Computed values

At the GGA-PBEsol level, W on Co's site next to a vacancy of Co in hcp Co (space group P63/mmc) (in the lowest form on its migration path) (remark: the same calculation in RPBE missed its lab check) shows a trace of the relaxation volume tensor of 0.2 Å³.